{"compound": "aluminum interstitial in amorphous Ta₅₀C₂₅N₂₅", "system": "atom relaxed after insertion at the largest voids, unweighted mean over sites", "method": "r2SCAN", "remark": "a learned potential made the glass", "electrons lost by Al at its resting site (Bader analysis) [e]": 1.90, "Bader volume of Al at its equilibrium site [Å³]": 6.1, "magnetic moment of Al at rest (not at a saddle point) [μB]": 0.0, "distance from Al to its nearest neighbor at rest [Å]": 1.96}
{"compound": "orthorhombic Ba₂Pd", "space_group": "Pnma", "system": "cell setting with b < a < c", "method": "r2SCAN", "lattice constant a [Å]": 8.328, "length of lattice vector b [Å]": 5.157, "c [Å]": 10.612}
{"compound": "aqueous In(OH)₂(H₂O)-AsH₂ + H₂SO₄ reaction (In–As cleavage, InAs cluster model)", "system": "3 extra explicit H2O, [preassociated etchant] = 1 M, via initial coordination of the entering group to the metal", "method": "LC-ωPBE-D3(BJ)/SMD//B3LYP-D4", "remark": "this method missed its lab check; includes the metal's uptake of water; the metal may hold too few waters", "Gibbs free energy of the product complex relative to the separated reactants at 25 °C [kJ mol⁻¹]": -42.7}
{"compound": "β-Si₃N₄(0001) with a mixed termination of 6.0 OH nm⁻² and 6.0 NH nm⁻²", "system": "etch step (*N)SiF3 + HF(g) + HF(g) → *NH + HF(g) + SiF4(g) (HF breaking the last Si-N back bond, with a second HF as the proton's relay; once the site has reacted with 2 HF), 1.50 nm² supercell", "method": "HSE06-D3(BJ)//r2SCAN+rVV10", "remark": "one edge is a state of the slab's back; the product has a lower form; the surface is metastable, as it has a lower form", "theoretical post-step slab gap (thin slab, incl. surface states, free of gaseous products) [eV]": 5.00, "highest occupied eigenvalue of the reacted slab, referenced to the vacuum level, with no gas-phase products present [eV]": -6.82, "E_LUMO of the reacted slab (E_vac = 0, any gas product removed) [eV]": -1.82}
{"compound": "gas-phase ligand exchange between MoO₂Br₂ and Zn(C₂H₅)₂ to form MoO₂(C₂H₅)Br and Zn(C₂H₅)Br", "method": "PW6B95-D3(BJ)//ωB97X-D3(BJ)", "remark": "not checked against measurements", "enthalpy of activation at 298 K (singlet pathway, from separated reactants) [kJ mol⁻¹]": -5.1}
{"compound": "α-cristobalite SiO₂(101) surface with 4.9 single silanol groups per nm²", "system": "N atom (in C6H19N3Sb; bonded to 2 C and Sb; accepting an H bond from O) of reacted Sb(NMe2)3 (turned into C6H19N3Sb (with H from the slab, on O)), adsorption density 0.61 nm⁻²", "method": "r2SCAN ΔSCF on r2SCAN+rVV10 geometries", "remark": "its lab check passed, but had no case like this; other products may be lower; less sure, as electrons probably drifted into a level that the hole pulls down", "E_B(N 1s) (adsorbate-free surface E_vac = 0, calibrated to one experimental line) [eV]": 404.09}
{"compound": "Cu on Ti's site in amorphous Ru50Ti50", "system": "mean over sites", "method": "PBEsol on r2SCAN geometries", "remark": "not checked against measurements; a learned potential made the glass; only 1 site gave a value", "formation energy of the substitutional atom, bulk Cu and Ti references [eV]": 1.01}
{"compound": "F⁻ formation via the gas-phase ion-pair process AsF + e → F⁻ + As⁺ + e", "method": "CCSD(T)//ωB97X-D3(BJ)", "remark": "not checked against measurements; an atom's spin-orbit lowering may be too small", "E_th (thermochemical, 0 K) [eV]": 10.56}
{"compound": "dissociation step *CCCCC → *CCCC + *C on the (211) facet of Ir", "method": "harmonic transition-state theory on r2SCAN+rVV10//rev-vdW-DF2", "remark": "the same calculation in rev-vdW-DF2 missed its lab check on barriers", "log10 of the rate constant of the forward reaction in s⁻¹ at 200 °C": -1.6, "log10 of the rate constant of the forward reaction in s⁻¹ at 300 °C": 0.9, "log10 of the rate constant of the forward reaction in s⁻¹ at 400 °C": 2.6, "300 °C reverse rate constant per site at unit coverages, log10(k/s⁻¹)": -4.6}
{"compound": "wurtzite GaN", "space_group": "P6₃mc", "system": "Be_Ga-Hᵢ pair, charge state 0, C_3v symmetry", "method": "HSE06 at r2SCAN's lattice", "d(H–N) at the defect [Å]": 1.010, "H···N distance from the defect H atom to the nearest acceptor it points toward [Å]": 2.5, "average distance between the defect Be atom and 3 neighboring N atoms [Å]": 1.708}
{"compound": "4-formula-unit SrTiO₃ perovskite supercell with 1 Zr substituted for Ti", "system": "(001) film biaxially strained by +1%, space group P1, axes a_pc ≤ b_pc, single-domain state at 0 K, mechanically clamped", "method": "LDA", "remark": "the same calculation in r2SCAN+rVV10 missed its lab check; for one orientation of the dopants; seems to include a switch that may be irreversible; the cell is polar, so this may be a frozen ferroelectric's response; r2SCAN+rVV10 missed a lab check of how strain shifts anatase's soft mode; omits the quantum motion that keeps real SrTiO3 non-polar", "out-of-plane induced polarization at 1 MV/cm (softer sense) [μC/cm2]": 24.16, "stored energy density U (E = 1 MV/cm, out of plane, softer polarity) [J/cm³]": 10.64}
{"compound": "In-site-doped InAs (F-43m) with 2.8×10²⁰ Be atoms per cm³ (1.56% of that sublattice)", "system": "periodically repeated neutral impurity, at the pure host's r2SCAN+rVV10 lattice constants, SOC not included", "method": "TASK on r2SCAN geometries", "remark": "not checked against measurements", "Fermi energy below the valence band edge for jellium doping of the pure host to the same hole density [eV]": 0.119}
{"compound": "isolated neutral Be–Rb diatomic system", "system": "lowest-energy state found, classical scattering from the repulsive branch, as a function of c.m. collision energy", "method": "scalar-relativistic r2SCAN", "remark": "not checked against measurements", "elastic momentum-transfer cross section Q_m at 100 eV [Å²]": 2.44, "elastic momentum-transfer cross section Q_m at 300 eV [Å²]": 1.20, "elastic momentum-transfer cross section Q_m at 1000 eV [Å²]": 0.506, "elastic momentum-transfer cross section Q_m at 3000 eV [Å²]": 0.193}
{"compound": "clean W(110) surface", "system": "reaction Hf(NMe2)4 → Hf(NMe2)3* + NMe2* (Hf(NMe2)4 = tetrakis(dimethylamido)hafnium) at a full inhibitor layer of thiophene (bound by thiophene → C4H4S*; 2.7 per nm²), 1.48 nm² periodic slab, gas held at 10 Pa", "method": "transition-state theory on optB88-vdW//r2SCAN+rVV10", "remark": "not checked against measurements; with estimated vibrations", "log10 of the surface reaction rate constant relative to the adsorbed state, k in s⁻¹, T = 250 °C": -6.8}
{"compound": "InGaZnO₄ (amorphous)", "system": "Ga atom (bonded to 5 O; 3.80 Å from the defect) at an O vacancy holding one H (charge +1; as H on metal; the missing O was bonded to 2 In and 1 Ga; nearest metals Ga at 1.8 Å, In at 2.2 Å, In at 3.0 Å, Ga at 3.7 Å and Ga at 3.7 Å)", "method": "HSE06 on r2SCAN geometries", "remark": "such values missed their lab check; a learned potential made the glass", "NQCC C_Q for Ga-71 [MHz]": 14.5}
{"compound": "aqueous cleavage of the Ti-N bond of Ti(OH)3-NHTi(OH)3 (a cluster model of the oxidised surface of a nitride of Ti) by NH2OH (by its O)", "system": "3 additional explicit water molecules, 1 M etchant, pathway in which the metal first binds the incoming group", "method": "r2SCAN-D4/SMD//B3LYP-D4", "remark": "this method missed its lab check; no saddle was found, so a constrained structure stands in for it; includes the metal's uptake of water; the metal may hold too few waters; forms with a further bridge, which can be much lower, were left out", "ΔG(separated reactants → Ti-N cleavage TS3) at 25 °C [kJ mol⁻¹]": -15.0}
{"compound": "CH₃C(CH)OH* dissociation to CH₃C(C)OH* + H* over the Ru/Si-terminated CsCl-type RuSi(110) slab", "method": "optB88-vdW//rev-vdW-DF2", "remark": "not checked against measurements", "energy of reaction with all species adsorbed separately [eV]": -0.15}
{"compound": "the reaction Ru(EtCp)(dmpd)(g) + 28 H2O(g) → Ru(s) + 14 CO2(g) + 38 H2(g)", "system": "dmpd: 2,4-dimethylpentadienyl", "method": "r2SCAN+rVV10//rev-vdW-DF2", "remark": "this method missed its lab check, putting depositions too far uphill", "ΔE_rxn (electronic) [eV]": 16.76, "free energy of reaction, ΔG_r, at 200 °C and a partial pressure of 1 bar for each gas [eV]": -1.78, "free energy of reaction, ΔG_r, at 300 °C and a partial pressure of 1 bar for each gas [eV]": -4.24, "free energy of reaction, ΔG_r, at 400 °C and a partial pressure of 1 bar for each gas [eV]": -6.81}
{"compound": "α-AlF₃(011̄2), 5c site", "system": "ligand transfer F* + AlCl(CH3)2 → CH3* + AlFCl(CH3), which hands CH3 to a top Al atom (originally bonded to 5 F), surface unit cell of 1.92 nm²", "method": "RPBE//r2SCAN+rVV10", "remark": "not checked against measurements", "binding energy of the reactant on the surface before reaction (negative if bound) [eV]": -1.00, "overall reaction energy, separated reactants to separated products [eV]": 0.94, "ΔE_rxn (separated reactants → adsorbed products, before desorption) [eV]": -0.26, "desorption energy of the product molecule [eV]": 1.19}
{"compound": "Heusler Pd₂ScAl", "method": "r2SCAN + Boltzmann transport with electron-phonon scattering", "remark": "this method missed its lab check on Hall coefficients for a constant mean free path; the lattice has imaginary phonons at 295 K in one or more functionals", "initial slope dρ_H/dB of the ordinary Hall resistivity at 295 K (negative if electron-like) [×10⁻¹⁰ m³/C]": 1.76, "295 K carrier Hall mobility (phonon scattering only) [cm²/(V s)]": 8.4}
{"compound": "MgO in the rock-salt structure with Be occupying 4 of the 16 Mg sites in the cell", "system": "(001)-oriented film, 0% biaxial epitaxial strain, one SQS supercell, P1 symmetry, a_pc ≤ b_pc", "method": "r2SCAN+rVV10", "remark": "not checked against measurements; includes local shifts around the defects", "polar displacement parallel to a averaged over magnesium sites [Å]": 0.045, "average Mg polar off-centering along b [Å]": 0.050, "average polar displacement of Mg along c [Å]": 0.073, "P_ion (formal charges) [μC/cm2]": 51.8}
{"compound": "the reactant complex of the gas-phase reaction Si(CH3)3(N(CH3)2) + Si(OH)(OSiH3)3 → Si(OH)(CH3)3 + Si(OSiH3)3(N(CH3)2)", "system": "singlet; second reactant: a molecular model of a lone silanol; surface modeled: silica", "method": "PBE0-D3(BJ)//ωB97X-D3(BJ)", "remark": "not checked against measurements", "relative enthalpy at 298 K (vs. separated reactants) [kJ mol⁻¹]": -55.1}
{"compound": "a 6-atom Al cluster on bare α-Al2O3(0001)", "system": "lowest flat-lying form", "method": "r2SCAN+rVV10", "remark": "the flat form isn't level", "shortest Al-Al distance in the cluster [Å]": 2.59, "min. distance to a surface oxygen atom [Å]": 1.88, "net spin magnetization of the cluster by Hirshfeld partitioning [μB]": 0.5, "E_adh, frozen free-cluster reference (positive = bound) [eV]": 8.62}
{"compound": "carbon-alloyed rutile TiO₂ containing 1 C in place of Ti per 8 formula units", "system": "stress-free, space group Cm, the ideal rutile cell's axes a ≤ b, single domain at 0 K and fixed strain", "method": "r2SCAN+rVV10 with PBEsol's Born charges and ε∞", "remark": "this method missed its lab check; the cell is polar, so this may be a frozen ferroelectric's response; undoped rutile TiO2 comes out much too soft", "average static permittivity ⟨ε_s⟩": 75.0, "static dielectric tensor component ε_aa": 65.2, "static κ along the b axis": 66.6, "static relative permittivity along the c axis": 93.3}
{"compound": "amorphous In-Ga-Zn oxide (In:Ga:Zn = 3:1:1)", "system": "Zn atom (neighbours O at 1.92, 1.96, 2.08, 2.08 and 2.19 Å; nearest metal Zn at 2.61 Å; 3.9 Å from the defect) at interstitial H (charge 0; as H on metal; nearest metals In at 1.9 Å, Ga at 2.0 Å, Zn at 2.4 Å, In at 3.5 Å and Zn at 3.6 Å)", "method": "HSE06 on r2SCAN geometries", "remark": "a learned potential made the glass; the structure isn't a minimum in HSE06; this form is never the stable one in HSE06", "s contribution to the local spin moment in the PAW sphere [electrons]": -0.005, "atomic p spin population (PAW sphere) [electrons]": 0.001, "d-orbital spin population in the atom's PAW sphere [electrons]": 0.014}
{"compound": "NiAl(110) + 1.1 N/nm² (adsorbed on the bare surface)", "system": "surface unit cell of 0.92 nm²", "method": "r2SCAN+rVV10", "remark": "from a provisional projection", "initial-state average ICOHP of the back bonds to Ni left unbroken, for surface Al that gains 1 added N neighbours [eV]": -1.38, "average Al-Ni back-bond ICOHP after surface modification (unbroken bonds, surface Al with 1 added N) [eV]": -1.13}
{"compound": "hydroxylated (1̄11) face of monoclinic-phase HfO₂ bearing 2.3 terminal and 2.3 bridging OH groups per square nanometer", "system": "F atom (bonded to Si; one of 2 alike) of intact adsorbed SiF4, adsorption density 0.76 nm⁻²", "method": "HSE06 ΔSCF on r2SCAN+rVV10 geometries", "remark": "not checked against measurements", "F 1s binding energy shift relative to F bonded to Si in gas-phase SiF₄ [eV]": -4.08}
{"compound": "a shorted capacitor of tetragonal (P4mm) BaTiO3 (001) between Ir-ended IrAl(001) electrodes", "system": "17 cation planes thick, ending in TiO2, CsCl-type IrAl strained to fit the film, abrupt single-domain model", "method": "PBEsol on r2SCAN+rVV10 geometries", "remark": "not checked against measurements; the electrode is strained by up to 6.2%; carriers spilled into the film in r2SCAN+rVV10, so barriers and fields reflect a pinned band edge, not the interface", "out-of-plane electric field E_z inside the film (negative if antiparallel to P) [MV/cm]": -1.4}
{"compound": "alpha-Ti", "system": "Pt_Ti center", "method": "PBEsol", "remark": "this method missed its lab check", "defect relaxation volume [Å³]": -4.1, "strain derivative of the formation energy under tensile biaxial strain in the (001) plane [meV/%]": 41, "formation energy change per unit tensile strain under [100] uniaxial stress [meV/%]": 12}
{"compound": "CoSi₂(111) without adsorbates, its outer trilayer consisting of one Co plane between two Si planes", "system": "surface Co atom (bonded to 7 Si, and to I of the adsorbate; 0.5 Å below the adsorbate-free surface's top heavy atom) beside reacted HI (split into I (on Co and Si) and H (on Co)), adsorption density 0.91 nm⁻²", "method": "PBEsol ΔSCF on r2SCAN+rVV10 geometries", "remark": "its lab check passed, but had no case like this; its calibration, in a metal, may not carry over; other products may be lower", "Co 2p3/2 BE (vs. E_F, one-point calibration to experiment) [eV]": 778.32}
{"compound": "CH₃NCH on Ni(111)", "method": "rev-vdW-DF2", "net charge of the adsorbed species by Bader analysis [e]": -0.40, "work-function difference between the surface with and without the adsorbate, one adsorbate per 0.85 nm² [eV]": -0.94, "maximum harmonic vibrational wavenumber of the adsorbate [cm-1]": 3016}
{"compound": "gas-phase reaction NO → N + O", "method": "CCSD(T)//PBE0-D3(BJ)", "remark": "not checked against measurements", "molar enthalpy of reaction at 298 K [kJ mol⁻¹]": 611.5}